Computed values

polar tetragonal (P4mm) BaTiO$_{3}$(001) slab between the (001) faces of two short-circuited platinum electrodes, 17 cation planes thick, ending in TiO2, fcc Pt strained to fit the film, abrupt single-domain model, with Al in place of all the outermost cations at its top interface, polarized toward the top interface, at the interface that the polarization points away from
functional: r²SCAN+rVV10
remark: not checked against measurements
film–electrode spacing, measured from the outermost cations to the first electrode plane: 2.14 Å
electrode rumpling (first atomic layer): 0.00 Å
net charge of the nearer electrode half by Bader partitioning, normalised to interface area: 0.36 e/nm²
mean QTAIM charge of the outermost O atoms in the film: -1.14 e
maximum vertical offset Δz of the film's O from its outermost cations (positive toward the electrode): 0.03 Å